At the r2SCAN shifted to the HSE06 gap + spin-orbit coupling level, orthorhombic RbKZnPb in Amm2 shows a long-wavelength index of refraction of 3.45, an electronic part of the relative permittivity (εel) of 11.9, a refractive index at 589 nm of 3.67, a zero-frequency electronic birefringence Δn(0) of 0.810, a birefringence at 589 nm of 1.921 and an energy at which direct absorption first reaches 1 per micrometre of 0.81 eV. According to r2SCAN+U, orthorhombic Na5FeO4 in Pbca has a ΔE to next VB (same spin) of 0.00 eV. According to r2SCAN, tetragonal La6CuAl in I4/mmm has a L* of 83, a color coordinate a* of 1, a CIELAB yellow-blue coordinate b* of 0.00 and a chroma C* of 1. At the r2SCAN level, monoclinic Na3Sc2InSe6 in C2/m shows an average Bader charge of Na of 0.86 e, an average Bader charge of Sc of 1.83 e, an average Bader charge of In of 1.29 e and an average Bader charge of Se of -1.26 e.